crystal, space group, theory, result
Y2MnCu3Ga4, P-4m2, r2SCAN, volume 17.2 Å³ per atom
BaIn4Sn3, P4/mmm, r2SCAN, quadrupole coupling size (In) 162 MHz; highest NQR line (In) 26.2 MHz
TiNbPt2, P4/mmm, r2SCAN, unscreened plasma energy of free electrons 6.02 eV; least unscreened plasma energy over polarisations 5.97 eV; lowest plasmon 13.06 eV; plasmonic quality −ε1/ε2 at 633 nm 0.34; sunlight absorbed by an opaque piece 37 %; daylight through a 10 nm film 19 %
HfNb2Mo3, P4/mmm, r2SCAN, "electrons per atom (filled shells, Hf 5d) 3.0; band centre from the Fermi level (filled shells, Hf 5d) -1.71 eV; electrons per atom (filled shells, Nb 4d) 4.2; band centre from the Fermi level (filled shells, Nb 4d) -2.03 eV; electrons per atom (filled shells, Mo 4d) 5.3; band centre from the Fermi level (filled shells, Mo 4d) -1.81 eV"
LaWO4F, C2/m, r2SCAN, electron mass (at 9° from a) 1.3 m_e; electron mass (along b) 1.5 m_e; electron mass (at 9° from the normal to the ab plane) 1.9 m_e
Li6NI3, I4/m, r2SCAN, energy above hull 15 meV/atom; cohesive energy 2.82 eV/atom; density 3.36 g/cm³; formation energy with spin-orbit coupling -1.007 eV/atom
ScHfCuZn, P4mm, r2SCAN, "electrons per atom (filled shells, Zn 3d) 9.9; band centre from the Fermi level (filled shells, Zn 3d) -7.31 eV"
La2NiRuO6, R-3, HSE06, sizes of the largest moments within atomic spheres (Ni) 1.69 μB; sizes of the largest moments within atomic spheres (Ru) 1.15 μB
V2MoZn, P4/mmm, r2SCAN, absorption of a small sphere in water (400 to 700 nm) 9.9 μm²/μm³; absorption of a small sphere in water (700 to 1350 nm) 2.8 μm²/μm³
Gd6Zn23, Fm-3m, r2SCAN, formation energy -0.33 eV per atom
CrVSe4, P-6m2, r2SCAN+rVV10, electron density of states mass 3.4 m_e; effective density of conduction states at 300 K 1.5e+20 per cm³; distance to the next conduction band of its spin 0.00 eV; distance to the conduction bottom of the other spin 0.01 eV; hole mass 1.6 m_e; hole density of states mass 1.1 m_e
Cs2BaZnF6, Fm-3m, r2SCAN, formation energy -3.20 eV per atom
CsC4O2N2H3S, C2/m, r2SCAN, "electrons per atom (filled shells, N 2p) 3.7; band centre from the valence band top (filled shells, N 2p) -6.68 eV; electrons per atom (filled shells, H 1s) 0.6; band centre from the valence band top (filled shells, H 1s) -7.54 eV; electrons per atom (filled shells, S 3p) 4.5; band centre from the valence band top (filled shells, S 3p) -1.51 eV"
Tl2Nb6VCl18, R-3, r2SCAN+U, energy above hull 2 meV/atom; density 4.44 g/cm³; formation energy with spin-orbit coupling -1.487 eV/atom
CaIr2Zn4, I4/mmm, r2SCAN, interband ε2 (0.5 eV) 112; interband ε2 (0.75 eV) 52; interband ε2 (1 eV) 34; interband ε2 (1.25 eV) 20; interband ε2 (1.5 eV) 10; interband ε2 (2 eV) 7.8
Rb2K2V2O7, C2/m, r2SCAN, mean Bader charge (Rb) 0.87 e; mean Bader charge (K) 0.88 e; mean Bader charge (V) 2.22 e; mean Bader charge (O) -1.13 e